* YAuTe$_{2}$ in Amm2, #38: r2SCAN+rVV10 C11 134 GPa, C12 65.9 GPa, C13 33.7 GPa, C22 144 GPa, C23 36.7 GPa, C33 68.0 GPa
* AgP$_{3}$S$_{6}$ in P2/c, #13: r2SCAN+rVV10 principal EFG component V$_{zz}$ at the Ag site 6.33 ×10²¹ V/m², η of the EFG at Ag 0.34
* LaNi$_{4}$Rh in Cmmm, #65: r2SCAN meta-GGA C11 218 GPa, C12 128 GPa, C13 101 GPa, C22 220 GPa, C23 101 GPa, C33 281 GPa
* NaLiPo in Pnma, #62: HSE06 hybrid DFT computed electronic band gap 1.9 eV
* PtInF$_{6}$ in P$\bar{1}$, #2: HSE06 hybrid DFT computed electronic band gap 2.8 eV
* CsRbBeCl$_{4}$ in P2$_{1}$/m, #11: r2SCAN+rVV10 electron effective mass 0.41 m_0
* Zn$_{2}$MnPN$_{4}$ in I$\bar{4}$2m, #121: r2SCAN meta-GGA bandgap pressure coefficient α$_{P}$ 11.2 meV/GPa, computed ∂E$_{g}$/∂(ln V) -2.11 eV, computed V(∂E$_{g}$^dir/∂V) -1.68 eV, relative change in magnetic moment per unit volumetric strain, (dM/M)/(dV/V) 0.42, incompressibility K 188 GPa
* ScMo$_{6}$S$_{8}$ in R$\bar{3}$, #148: r2SCAN meta-GGA d$_{NN}$(Mo–S) 2.42 Å, d$_{NN}$(Sc–S) 2.53 Å